compound	system	functional	remark	result
amorphous phase of La2Si2O7	reaction Si-O + HCl → Si-Cl + H-O of one molecule with one Si-O bond, arithmetic mean across 2 typical bonds	r²SCAN on r²SCAN+rVV10 geometries	the same calculation in r2SCAN+rVV10 missed its lab check on reaction energies; a learned potential made the glass; the search is unsure in glasses with a metal; many such bonds gave no path; at some sites it includes a lasting rearrangement of the glass	reaction energy (from the free gas and the empty glass, negative if favourable) 2.33 eV
decomposition of adsorbed CCCC to adsorbed CCC and adsorbed atomic carbon on Al/Co-terminated CoAl(110)	-	r²SCAN+rVV10//rev-vdW-DF2	not checked against measurements; the energy of spin polarization is rev-vdW-DF2's; the program warned about an electronic state; the slab's lower magnetic state isn't used	reaction energy (each species adsorbed separately) -0.10 eV
Si3N4 (amorphous, surface NH2: 4.3 nm⁻², surface NH: 4.3 nm⁻²)	etch step (*N)SiF3 + HCl(g) → *NH + SiClF3(g) (HCl breaking the last Si-N back bond; once the site has reacted with 2 HF), Si center with bond distances of 1.57, 1.58 and 1.59 Å to F and 1.68 Å to N before reaction, 1.68 Å bond cleaved, 1.16 nm² simulation cell	HSE06-D3(BJ)//r²SCAN+rVV10	not checked against measurements; one patch of a glass that a learned potential made; one site of one small amorphous model; the reference surface relaxed to a lower form; the surface is metastable, as it has a lower form	reaction energy (from the separated reactants to the separated products, at the best site found) -0.19 eV
reaction Ta(NH2)Cp2* + H* → Ta(NH2)(Cp)* + CpH* on N-terminated ε-TaN(10-11)	-	RPBE//rev-vdW-DF2	this method puts whole depositions too far uphill	reaction energy (each species adsorbed separately) -0.24 eV
the reaction Rh(cyclo[CCHCHCHCH])(CO)2* → Rh(CO)2* + cyclo[CCHCHCHCH]* on Rh(100)	-	r²SCAN+rVV10//rev-vdW-DF2	this method puts whole depositions too far uphill; an adsorbate's ring lies on the surface, and has nearly left its metal	reaction energy (each species adsorbed separately) 0.61 eV
reaction ZrCp2Cl* + Al(CH3)3Cl* → Zr(CH3)Cp2Cl* + Al(CH3)2Cl* on Al-terminated D023-ZrAl3(110)	-	optB88-vdW//rev-vdW-DF2	this method puts whole depositions too far uphill	reaction energy (each species adsorbed separately) 0.04 eV
elementary step RuO4* → RuO3* + O* at the Al/Ru-terminated (110) surface of RuAl	-	rev-vdW-DF2	this method puts whole depositions too far uphill	reaction energy (each species adsorbed separately) -0.13 eV
the reaction CH3OH* → CH3O* + H* on Mo(110) precovered with 5.3 Cl per nm²	1.12 nm² cell	optB88-vdW//rev-vdW-DF2	not checked against measurements	reaction energy (each species adsorbed separately) -1.15 eV
the reaction CH3CHCH2* → CH3CHCH* + H* on Si-terminated CoSi2(111) precovered with 16.1 Si per nm²	1.12 nm² cell	rev-vdW-DF2	not checked against measurements	reaction energy (each species adsorbed separately) 0.33 eV
otherwise bare AlSb(110)	reaction H* + H* → H2(g) (recombinative desorption) at two bonded surface atoms (Al-H and Sb-H), surface supercell of 1.61 nm²	r²SCAN+rVV10	not checked against measurements	reaction energy (to the separated products) 0.09 eV; reaction energy (to the adsorbed products, before desorption) 0.01 eV; desorption energy of the gaseous product 0.08 eV
dissociation of Ni(CH3CH(CH3)NC(CH3)NC(CH3)CH3)* into Ni* and CH3CH(CH3)NC(CH3)NC(CH3)CH3* on Al-terminated Ni2Al3(10-11)	-	rev-vdW-DF2	this method puts whole depositions too far uphill	reaction energy (each species adsorbed separately) -0.12 eV
elementary step Pt(acac)2* + O* → Pt(CH3C(O)CHC(CH2)O)(acac)* + OH* over Pt(111)	acac: acetylacetonate	r²SCAN+rVV10//rev-vdW-DF2	this method puts whole depositions too far uphill	reaction energy (each species adsorbed separately) -0.42 eV
the reaction Mo(CO)4* → Mo(CO)3* + CO* on Mo/Si-terminated tetragonal MoSi2(110)	-	RPBE//rev-vdW-DF2	this method puts whole depositions too far uphill; a ligand is bound by another atom than usual	reaction energy (each species adsorbed separately) -0.52 eV
the reaction CH3CH2OH* + O* → CH3CH2O* + OH* on Ru(0001) precovered with 9.8 O per nm²	1.02 nm² cell	RPBE//rev-vdW-DF2	not checked against measurements	reaction energy (each species adsorbed separately) 0.38 eV
Langmuir–Hinshelwood step NH3* + Cl* → NH2* + HCl* on the (111) surface of Ir precovered with 7.8 Cl per nm²	A = 1.03 nm²	r²SCAN+rVV10//rev-vdW-DF2	not checked against measurements; the layer rearranges into a higher form than its reference, and a lower one may exist; the search may have missed a lower arrangement of the layer	reaction energy (each species adsorbed separately) 1.59 eV
α-cristobalite SiO2(101) surface with 4.9 single silanol groups/nm²	reaction O-H* + O-SiH3* → (O)2SiH2* + H2 (later ligand exchange; following O-H* + SiH3(NiPr2) → O-SiH3* + HNiPr2; the grafted Si is bonded to one O of the surface), simulation cell of area 1.63 nm²	r²SCAN+rVV10	not checked against measurements	reaction energy (to the separated products) -0.65 eV; reaction energy (to the adsorbed products, before desorption) -0.70 eV; desorption energy of the gaseous product 0.05 eV